Task: estimate the GGA-PBEsol result for TaNbTi4Mo2 in #115.
Answer: volume per atom 16 A^3/atom

Task: estimate the r²SCAN result for Y8P4TeSe3 in #44 (under 1 GPa pressure).
Answer: lattice parameter a 4.014 angstrom, unit-cell edge length b 27.49 angstrom, unit-cell edge length c 6.950 angstrom, ρ 5.196 g/cm^3, mean nearest-neighbour (NN) spacing 2.820 angstrom and smallest first-neighbour distance of phosphorus 2.748 angstrom

Task: estimate the r²SCAN result for WMoSi3C5 in R3m (-4.5% biaxial strain in the (0001) plane).
Answer: N(E) within ~0.2 eV of E_F 0.407 states/eV per atom, strain-induced change in total energy 81.11 meV/atom and average in-plane stress (tensile positive) -26.59 GPa

Q: What does r²SCAN give for Mg4Sn3S7 in #44 (under 0.5 GPa pressure)?
A: The calculated minimum vertical band gap is 0.854 eV.

Q: What does r²SCAN give for Hf2PtGe in #11 (+1% isotropic strain within the (001) plane)?
A: The lattice parameter a is 5.461 angstrom, the unit-cell edge length b is 3.882 angstrom, the unit-cell edge length c is 7.641 angstrom, the ρ is 13.62 g/cm^3, the mean nearest-neighbour (NN) spacing is 2.684 angstrom and the smallest first-neighbour distance of germanium is 2.627 angstrom.

Q: What does HSE give for BaGa2Al2O7 in R32?
A: The heat of formation is -2.4 eV per atom.

Q: What does PET-OMat-S (machine-learned potential) give for Sr3Cd2SnGe in C2/c?
A: The VRH shear modulus G is 13.91 GPa, the polycrystalline Young's modulus (Hill) is 36.19 GPa, the maximum phonon frequency at Γ (simulation cell) is 165.1 cm⁻¹, the relative energy vs. Imm2 ordering is 0.256 meV/atom, the Poisson's ratio (Voigt–Reuss–Hill average) is 0.300 and the aggregate compressional wave velocity V_P is 3.138 km s⁻¹.

Q: What does r²SCAN give for La6Bi3PTe2 in #12?
A: The heat of formation is -1.6 eV per atom.

Q: What does GGA-PBEsol give for ZnCdO4 in #14?
A: The VRH shear modulus G is 49.33 GPa, the polycrystalline Young's modulus (Hill) is 132.2 GPa, the Poisson's ratio (Voigt–Reuss–Hill average) is 0.340, the aggregate compressional wave velocity V_P is 5.780 km s⁻¹ and the polycrystalline shear wave velocity is 2.846 km s⁻¹.

Q: What does GGA-PBEsol give for Be2HgZn2Te5 in I-4m2?
A: The lowest q = 0 optical phonon frequency ν_opt (minus sign if imaginary) is 21.63 cm⁻¹.

Task: estimate the r²SCAN result for Na2Zn2GeSn in #187 (cell parameters taken from Sr2Zn2GeSn).
Answer: incompressibility 13 GPa

Q: What does GGA-PBEsol give for Y2FeAu in #123 (-0.75% isotropic strain within the (001) plane) (remark: doubtful)?
A: The N(E) within ~0.2 eV of E_F is 0.768 states/eV per atom, the electron spin polarization in an energy window around E_F is -6.44 %, the highest spin moment of any atom is 0.586 Bohr magnetons and the strain-induced change in total energy is -1.125 meV/atom.

Q: What does SevenNet-l3i5 (machine-learned potential) give for LaPdZn in #62 (-1% uniaxial strain parallel to [001])?
A: The volume per atom is 22 A^3/atom.

Task: estimate the r²SCAN result for Mn2Pt3 in #139 (remark: not the ground state).
Answer: N(E) within ~0.2 eV of E_F 0.367 states/eV per atom, electron spin polarization in an energy window around E_F 4.52 % and highest spin moment of any atom 4.052 Bohr magnetons

Task: estimate the GGA-PBEsol result for TiSnPt2S8 in #12 (+1.6% uniaxial strain parallel to [001]) (remark: doubtful).
Answer: reciprocal of the direction-averaged inverse hole effective mass 0.612 m_e

Task: estimate the LDA result for Pb2SeTe in Imma (remark: doubtful: it includes the strain energy of another functional's geometry).
Answer: relative energy vs. P4/mmm ordering -15.74 meV/atom

Task: estimate the mBJ result for Sn4Cd2S3Te3 in #10 (cell parameters taken from Sn4Ge2S3Te3).
Answer: calculated energy band gap 0.0 eV

Task: estimate the MACE-MPA-0 (machine-learned potential) result for MnNi14Sn in #123.
Answer: lowest q = 0 optical phonon frequency ν_opt (minus sign if imaginary) 83.67 cm⁻¹

Q: What does GGA-PBEsol give for Co4Si in I4/m (spins up-up-down) (remark: doubtful)?
A: The energy relative to the state initialized with parallel spins is 21.51 meV per Co atom, the N(E) within ~0.4 eV of E_F is 1.589 states/eV per atom and the electron spin polarization in an energy window around E_F is -0.57 %.

Q: What does PET-MAD-S 1.6 (machine-learned potential) give for Si3As4 in #215?
A: The lowest q = 0 optical phonon frequency ν_opt (minus sign if imaginary) is 97.82 cm⁻¹.

Task: estimate the TASK result for 2H-YCuO2 in #194.
Answer: strong optical absorption onset E_onset at 10 μm⁻¹ 3.759 eV, reflectivity at 589 nm 12.31 %, refractive index at a wavelength of 589 nm 2.081, imaginary refractive index (589 nm) 0.000, refractive index at a wavelength of 193 nm 1.802 and imaginary refractive index (193 nm) 0.321

Task: estimate the GGA-PBEsol result for InGa3Al3As7 in R3m (-1.5% biaxial strain in the (0001) plane).
Answer: volume per atom 23 A^3/atom

Task: estimate the r2SCAN+D3(BJ) result for KInF3 in #146 (remark: doubtful: it includes the strain energy of another functional's geometry).
Answer: heat of formation -2.7 eV per atom

Task: estimate the GGA-PBEsol result for NaScTe2 in #166.
Answer: m_e* 0.56 m_e

Q: What does GGA-PBEsol give for CeRu2As2 in #139 (remark: doubtful)?
A: The N(E) within ~0.2 eV of E_F is 1.755 states/eV per atom.

Q: What does HISS give for LuPdAl in #62 (+3% uniaxial strain parallel to [001])?
A: The calculated energy band gap is 0.0 eV.

Q: What does GGA-PBEsol give for LaPtGaN in P4/nmm (+2.4% uniaxial strain along [100], other dimensions held)?
A: The N(E) within ~0.2 eV of E_F is 0.330 states/eV per atom, the strain-induced change in total energy is 4.831 meV/atom and the tension-positive uniaxial stress is 4.017 GPa.

Q: What does PET-OMat-S+D3(BJ) (machine-learned potential) give for AgAuS in #1 (P1 configuration, 62% heteroatomic pairs)?
A: The Debye temperature (elastic) is 107.7 K.

Q: What does GW (G0W0@r2SCAN) give for Ga5N2P2As in Imm2 (-1% uniaxial strain along [010])?
A: The calculated energy band gap is 1.4 eV.

Q: What does r2SCAN-L give for InAl7N2P6 in #25 (+1.2% uniaxial strain parallel to [010])?
A: The strain-induced change in total energy is 1.199 meV/atom and the tension-positive uniaxial stress is 1.803 GPa.

Q: What does rev-vdW-DF2 give for Ga8Te3Se5 in #156 (+4.5% isotropic strain within the (0001) plane)?
A: The volume per atom is 29 A^3/atom.

Q: What does r2SCAN+rVV10 give for LaCoGe in I41md?
A: The N(E) within ~0.2 eV of E_F is 0.716 states/eV per atom.